First-principles data

Calculations on 3R delafossite CuYO2 with r2SCAN+SOC yield an average volume per atom of 15.3 Å^3/atom.
With SOGGA, we obtain for MgCaRb2As2 [P-4m2] an electron effective mass m* of 0.15 m0.
With PET-MAD-S 1.6 (machine-learned potential), we obtain for ZnMg6Se3Te4 [R3m] an average volume per atom of 29.7 Å^3/atom.
With r2SCAN+rVV10+SOC, we obtain for HfBaSe3 [P-1] (remark: doubtful: it includes the strain energy of another functional's geometry) a ΔHf of -1.89 eV atom⁻¹.
Calculations on CuZrMg2 [I4/mmm] with DFT-HSE06 yield an average volume per atom of 19.2 Å^3/atom.
With MACE-MPA-0 (machine-learned potential), we obtain for PtNiV10 [P-1] a ΔHf of -0.15 eV atom⁻¹.
With optB88-vdW, we obtain for Al4Co [I4/mmm] (under +2.25% shear between [110] and [001]) an average DOS within approximately ±0.2 eV of the Fermi level of 0.422 states/eV per atom.
With PET-OMat-S (machine-learned potential), we obtain for Al2TlIn2Sb5 [Imm2] a lowest optical-branch frequency at the BZ center (negative for an imaginary mode) of 24.45 1/cm.
Calculations on NbCuO3 [C2/m] with DFT-r2SCAN (remark: doubtful) yield a ⟨ε∞⟩ of 5.780 and an orientationally averaged refractive index in the long-wavelength limit of 2.404.
With DFT-r2SCAN, we obtain for Au4K6BrCl [I4/mmm] a harmonic mean of the directional hole effective masses of 0.252 m0.
With PET-OMat-S (machine-learned potential), we obtain for Cs2SeS2 [Cmc21] an average volume per atom of 37.5 Å^3/atom.
With DFT (LDA), we obtain for Al2LiKSi2 [P4mm] a ΔHf of -0.12 eV atom⁻¹.
With r2SCAN+SOC, we obtain for Lu2N [R-3m] an average volume per atom of 18.4 Å^3/atom.
With PBEsol+SOC, we obtain for CdAl3N [Pm-3m] (on the lattice of CdSc3N) an average DOS within approximately ±0.2 eV of the Fermi level of 0.544 states/eV per atom.
With DFT-PBEsol, we obtain for CaCoF6 [R-3m] (on the lattice of BaCoF6) a net magnetic moment μ of 0.12 μB/atom.
With DFT-PBEsol, we obtain for In3Se2S2 [C2/m] (biaxial ε∥ = -1.5%, (001) plane) a lowest optical-branch frequency at the BZ center (negative for an imaginary mode) of 57.20 1/cm.
Calculations on L10 PdMn (biaxial ε∥ = +0.5%, (001) plane) with PET-OMat-S (machine-learned potential) (remark: doubtful: it relaxed to a cell whose proportions differ from the given one's by over 8%) yield a highest Γ-point phonon frequency of the simulation cell of 206.5 1/cm, a total energy per atom referenced to zero strain of 0.047 meV/atom and a mean in-plane normal stress in the tension-positive convention of 0.105 GPa.
Calculations on Lu2SSe2 [Immm] with DFT-r2SCAN yield a K0 of 54 GPa.
With HISS, we obtain for Sc4Se3STe2 [C2] (lattice parameters set to Y4Se3STe2 values) a theoretical Eg (direct) of 2.735 eV.
Calculations on Sn2Cd2LaBa [P-3m1] (lattice parameters set to BaLaAu2Sn2 values) with DFT-PBEsol yield an average distance from each atom to its closest neighbor of 2.996 Å and a mean Cd-site bond distance (CN = 3) of 2.806 Å.
With r2SCAN+rVV10, we obtain for WTiSe2Te2 [P3m1] (lattice parameters set to NbWSe2Te2 values) an average distance from each atom to its closest neighbor of 2.612 Å and a mean Ti-site bond distance (CN = 6) of 2.649 Å.
With r2SCAN+SOC, we obtain for TaNbPd4 [Pmmm] an average DOS within approximately ±0.2 eV of the Fermi level of 0.600 states/eV per atom.
With DFT-PBEsol, we obtain for LiAg3 [Pm-3m] (remark: doubtful) an average DOS within approximately ±0.2 eV of the Fermi level of 0.334 states/eV per atom and an average Fermi velocity of 9.343 10⁵ m/s.
Calculations on Ga3AlP4 [P-4m2] (-1.5% biaxial strain in the (001) plane) with GFN1-xTB (tight binding) yield an average volume per atom of 21.9 Å^3/atom.
Calculations on Pb2Zn2Se3Te [C2] with DFT-PBEsol yield a lowest optical-branch frequency at the BZ center (negative for an imaginary mode) of 23.67 1/cm.
With DFT-PBEsol, we obtain for Ti2Ta2GeSi [P4mm] (under +1.5% shear between [110] and [001]) an average DOS within approximately ±0.2 eV of the Fermi level of 0.559 states/eV per atom, a total energy per atom referenced to zero strain of 0.887 meV/atom and a shearing stress of 1.233 GPa.
Calculations on ZrBiCuS4 [Imma] (under an applied pressure of 2 GPa) with DFT-r2SCAN yield a distance from zirconium to the furthest atom in its first coordination sphere of 2.599 Å and a change in cell volume of -2.589 %.
Calculations on InMn2C2 [Cmmm] with AM05 (remark: not the ground state; doubtful: it includes the strain energy of another functional's geometry) yield a ΔHf of 0.59 eV atom⁻¹.
Calculations on Al4In2P3Sb3 [P3m1] with DFT-HSE06 yield an electron effective mass m* of 0.13 m0.
With WC, we obtain for Au2ScHgSi2 [P-6m2] (biaxial ε∥ = +1.5%, (0001) plane) an average DOS within approximately ±0.2 eV of the Fermi level of 0.315 states/eV per atom.
Calculations on WTa2Ti [P4/mmm] with revTPSS yield an average DOS within approximately ±0.2 eV of the Fermi level of 1.387 states/eV per atom and an average Fermi velocity of 4.096 10⁵ m/s.
Calculations on Ga4SiO8 [C2/m] (+3% biaxial strain in the (001) plane) with HISS yield a theoretical Eg (direct) of 5.305 eV.